Crystal & System & Theory & Remark & Result \\
\hline
the reaction H2O* → OH* + H* on Ir(211) precovered with 14.6 F per nm² & 1.09 nm² cell & harmonic transition-state theory on r2SCAN+rVV10//rev-vdW-DF2 & the same calculation in rev-vdW-DF2 missed its lab check on clean surfaces' barriers; the layer has a lower arrangement that the search missed; the barrier may be too high, as the path starts above the reactants' lowest state; the layer rearranges into a higher form than its reference, and a lower one may exist & log10 of the forward rate constant in s⁻¹ (200 °C) -8.6; log10 of the forward rate constant in s⁻¹ (300 °C) -4.8; log10 of the forward rate constant in s⁻¹ (400 °C) -2.1; log10 of the reaction probability per collision from the gas (300 °C, if the layer doesn't block it) -7.0 \\
gaseous WCl5(OtBu)⁺ & doublet, cation of: (tert-butoxo)pentachlorotungsten & ωB97X-D3(BJ) & the ion is at best metastable & largest Cl-W-O angle 159 degrees \\
wurtzite ZnO & O vacancy next to an Ag substitutional on Zn, spin magnetic moments of 1 and 0 μB in charge states 0 and -1, respectively & DD-r2SCAN & one charge is never the lowest (negative U) & mass-weighted displacement ΔQ between the charge states (0/-1) 3.73 amu^½ Å; largest displacement of an atom between the charge states (0/-1) 0.27 Å \\
Si₂Ge≡Si• centre near the interface of SiO$_2$ on Si$_{0.5}$Ge$_{0.5}$(001) pseudomorphically strained to Si & 0.8 Å into the Si0.5Ge0.5 from interface 2, total charge 0, reaction: Si-H + H′2 → Si-H′ + HH′ & r2SCAN & one path at one site in one model; only H's modes are counted; the same calculation in HSE06 missed its lab check & zero-point correction to the forward barrier (with hydrogen) -0.031 eV; zero-point correction to the forward barrier (with deuterium) -0.022 eV; zero-point correction to the reverse barrier (with hydrogen) -0.064 eV; zero-point correction to the reverse barrier (with deuterium) -0.046 eV; zero-point correction to the reaction energy (with hydrogen) 0.034 eV; zero-point correction to the reaction energy (with deuterium) 0.024 eV \\